First-principles data

triclinic In5SnSb3Te (P1); HSE; computed least direct gap 0.31 eV; computed band gap with spin-orbit coupling 0.09 eV
monoclinic Sr2CaTeO6 (P21/c); HSE; computed least direct gap 5.48 eV